Compound  Space group  System  Theory  Remark  Result
carbon  Fd-3m, #227  Cr interstitial  DD-RSH-CAM  a lower state may be missing; less sure for a partly filled d or f shell; a charge may not be stable; this method missed its lab check  E(-/2-) - E<sub>VBM</sub> 5.51 eV; E<sub>CBM</sub> - E(-/2-) 0.05 eV
rhombohedral yttrium oxide fluoride  R-3m, #166  substitutional Si on the O site  HSE06  a charge may not be stable; the carriers may be the host's own; the host's gap may be too narrow  E(2-/3-) - E<sub>VBM</sub> 6.50 eV; E<sub>CBM</sub> - E(2-/3-) 0.13 eV
monoclinic hafnium dioxide  -  substitutional Au on the Hf site, net spin 1 μB at charge -2 and 0 μB at charge -3  DD-r2SCAN  it has rearranged away from the named sites  E(2-/3-) - E<sub>VBM</sub> 4.08 eV; E<sub>CBM</sub> - E(2-/3-) 2.50 eV
Si2ON2  Cmc21  C on N's site  G0W0@r2SCAN + r2SCAN relaxation energies  the carriers may be the host's own; a charge may not be stable; the host's gap may be too narrow; a doubtful quasiparticle; not converged with the cell's size; not checked against measurements  E(+/0) - E<sub>VBM</sub> 0.65 eV
3C-SiC  F-43m  Sc on C's site  DD-RSH-CAM  less sure for a partly filled d or f shell; a charge may not be stable; this method missed its lab check  E(4+/3+) - E<sub>VBM</sub> 0.26 eV; E<sub>CBM</sub> - E(4+/3+) 2.19 eV
B-niobia  -  substitutional Ru on the Nb site  HSE06  less sure for a partly filled d or f shell; the host's gap is unsure  E(+/0) - E<sub>VBM</sub> 1.28 eV; E<sub>CBM</sub> - E(+/0) 2.90 eV; E(0/-) - E<sub>VBM</sub> 2.33 eV; E<sub>CBM</sub> - E(0/-) 1.84 eV; E(-/2-) - E<sub>VBM</sub> 2.94 eV; E<sub>CBM</sub> - E(-/2-) 1.24 eV
GeSi<sub>3</sub>  P-4m2, #115  substitutional Fe on the Ge site, an ordered alloy  G0W0@r2SCAN + r2SCAN relaxation energies  less sure for a partly filled d or f shell; not converged with the cell's size; not checked against measurements  E(0/-) - E<sub>VBM</sub> 0.89 eV
monoclinic zirconium oxide  -  H interstitial neighboring interstitial O, in its lowest form at each charge  DD-r2SCAN  not checked against measurements  E(+/-) - E<sub>VBM</sub> 2.40 eV; pressure coefficient of ε(+1/-1) − E<sub>V</sub> 11 meV/GPa; pressure coefficient of the energy separation from the (+1/-1) level up to the CBM -9 meV/GPa
zinc-blende InAs  F-43m  Ba on In's site  r2SCAN+rVV10 with HSE06 band edges  not converged with the cell's size; spin-orbit coupling matters here, and is left out; this method missed its lab check  E(+/0) - E<sub>VBM</sub> 0.20 eV; E<sub>CBM</sub> - E(+/0) 0.22 eV
free-standing 2H-MoS<sub>2</sub> ML with Pt at one Mo site and an H atom adsorbed beside it  -  -  r2SCAN+rVV10  such values missed their lab check  E(0/-) - E<sub>VBM</sub> 1.34 eV; E<sub>CBM</sub> - E(0/-) 0.42 eV; (0/-1) charge transition level relative to the vacuum level -4.82 eV
zinc telluride  F-43m, #216  substitutional Zr on the Zn site  HSE06  spin-orbit coupling matters here, and is left out; less sure for a partly filled d or f shell  E(2+/+) - E<sub>VBM</sub> 0.61 eV; E<sub>CBM</sub> - E(2+/+) 1.71 eV; E(+/0) - E<sub>VBM</sub> 1.37 eV; E<sub>CBM</sub> - E(+/0) 0.96 eV; E(0/-) - E<sub>VBM</sub> 2.04 eV; E<sub>CBM</sub> - E(0/-) 0.28 eV
β-trisilicon tetranitride  -  substitutional Bi on the Si site  G0W0@r2SCAN + r2SCAN relaxation energies  spin-orbit coupling matters here, and is left out; the host's gap may be too narrow; not converged with the cell's size; not checked against measurements  E(-/2-) - E<sub>VBM</sub> 5.19 eV